Simulation summary

A Ti atom (bonded to 6 N at 2.08 to 2.37 Å; bonded to the added N; in the electrode's outer plane) at N on O's site (2.4 Å into the amorphous HfO2 from the electrode's outer plane) in a stack of TiN(001)/amorphous HfO2/TiN(001) was studied in r2SCAN ΔSCF (remark: atoms' shifts narrowly missed their lab check; one small model of the interface; the stack has a lower, rebuilt form; includes a wider rearrangement of the stack), where its Ti 2p3/2 XPS peak position in binding energy (E_F = 0, calibrated to one measured peak) equals 455.19 eV and its Ti 2p CLS vs. the average BE in the defect-free electrode interior equals 0.01 eV.
A surface Ti atom (bonded to 8 Si, and to P of the adsorbate; level with the adsorbate-free surface's top heavy atom) beside reacted PCl3 (split into P (on Si and Ti) and 3 × Cl (on Ti)) on clean (001) face of TiSi2 in the C54 structure (surface concentration Γ = 0.64 nm⁻²) was studied in RPBE ΔSCF on r2SCAN+rVV10 geometries (remark: its lab check passed, but had no case like this; the thin slab distorts; the surface is metastable, as it has a lower form; its calibration, in a metal, may not carry over; other products may be lower), where its Ti 2p3/2 core-level binding energy (CLBE, Fermi-level reference, aligned to one measured peak) equals 453.83 eV.
Within PBEsol ΔSCF on r2SCAN+rVV10 geometries, a surface Ti atom (bonded to 2 F and 3 O, and to 2 O of the adsorbate; 1.0 Å below the adsorbate-free surface's top heavy atom) beside intact adsorbed acetylacetone (enol) on fluorinated anatase TiO2(101), with 5.2 terminal F and 5.2 bridging F per nm² (surface concentration Γ = 0.86 nm⁻²) (remark: its lab check passed, but had no case like this; its calibration, in a metal, may not carry over; a bond of the surface opens; less sure, as electrons probably drifted into a level that the hole pulls down; functionals disagree widely; less sure for a transition metal in a compound) is found to have an E_B(Ti 2p3/2) (adsorbate-free surface E_vac = 0, calibrated to one experimental line) of 465.33 eV.
Within r2SCAN ΔSCF, a Ti atom (bonded to 5 N at 1.92 to 2.14 Å; 2.2 Å from the defect's centre; 0.3 Å into the electrode from the electrode's outer plane) at an O vacancy (1.9 Å into the amorphous ZrO2 from the electrode's outer plane) in a stack of TiN(001)/a-ZrO2/TiN(001) (+5.2 O/nm²) (remark: atoms' shifts narrowly missed their lab check; one small model of the interface; a lower structure may be missing) is found to have a Ti 2p3/2 XPS peak position in binding energy (E_F = 0, calibrated to one measured peak) of 455.30 eV and a Ti 2p CLS vs. the average BE in the defect-free electrode interior of 0.21 eV.